vacancy-compensated Sc-doped Hf0.5Zr0.5O2 (monoclinic, P21/c) with 12.5% Sc on cation sites and 3.12% vacancies on O sites, clamped to the polar phase's (111) plane at +2% biaxial strain, in its own lowest orientation, one quasi-random Hf14Zr14Sc4O62 cell / DFT-r2SCAN (remark: not checked against measurements; the polar phase is strongly distorted) / total energy difference with respect to the Pca2_1 ferroelectric film 3.5 meV per formula unit
adsorbate-free Re(0001) surface, ordered monolayer of the phosphonic acid C10H6F17O3P (R-PO(OH)2 → RPO3H* + ½ H2, R = 1H,1H,2H,2H-perfluorodecyl), 3.81 molecules per nm², 1 per cell / rev-vdW-DF2 (remark: this kind of calculation missed its lab check; such changes were mostly too negative) / work function shift ΔΦ on coating -0.50 eV
substrate-free HfO2 film 6 cation layers thick, cut parallel to the (001) plane of the antipolar Pbca crystal, indexed on a 10.0 × 5.2 × 5.0 Å cell, bare, doped with 1 La for Hf and 1 interstitial H per 52 Å² cell, dopants in the second cation layer / r²SCAN on r²SCAN+rVV10 geometries (remark: not checked against measurements; includes a move of the H to the surface) / E_sol (from H2O and hexagonal La2O3, releasing m-HfO2) -0.611 eV per La / vacuum-level offset of the doped film minus that of the undoped film (dopant-side face relative to the opposite face) -0.99 eV
fluorite CaF2, Pt_i defect / DFT-r2SCAN / nearest-neighbor Pt-F distance (charge state +1) 2.25 Å / nearest-neighbor Pt-F distance (charge state 0) 2.00 Å / nearest-neighbor Pt-Ca distance (charge state -2) 2.51 Å
Ni(PF3) on Al-terminated Ni2Al3(10-11) / rev-vdW-DF2 / adsorbate net charge from Bader charge analysis -1.96 e / change in work function due to adsorption of one adsorbate per 1.21 nm² 0.71 eV / highest harmonic wavenumber of the adsorbate 811 cm⁻¹
(101) surface of α-cristobalite SiO2 with 4.9 Q³ silanols/nm², band of the bend of OH bonded to Si (mixed with the Si-O stretch of OH bonded to Si; motion of the slab's own bonds; the 5th highest in wavenumber of 6 such; one mode per cell) at the reacting site before the step Si-O-H* + HfCl4 → Si-O-HfCl3* + HCl (earlier: SiCl4 binds at O-H and loses Cl as HCl, then H2O replaces the grafted group's Cl with OH, releasing HCl (three times)), 1.6 nm² cell / DFT-PBEsol (remark: not checked against measurements; rough, from few k-points) / total in-plane IR intensity per cell (both components added) 93 km/mol
surface-hydroxylated m-HfO2(-111) (2.3 OH_t and 2.3 OH_br per nm²), F atom (bonded to C) of intact adsorbed CH2F2, coverage 0.76 per nm² / HSE06 ΔSCF on r²SCAN+rVV10 geometries (remark: its lab check passed, but had no case like this) / BE(F 1s) relative to E_vac of the surface prior to adsorption (single-line experimental calibration) 693.10 eV
amorphous Ga-Zn oxide (Ga:Zn = 1:1), O atom (bonded to 1 Ga and 2 Zn at 1.82 to 2.01 Å), defect-free, quenched sample 6 / r²SCAN with semicore states (remark: such values missed their lab check; a learned potential made the glass) / ¹⁷O quadrupole coupling constant (C_Q) 3.45 MHz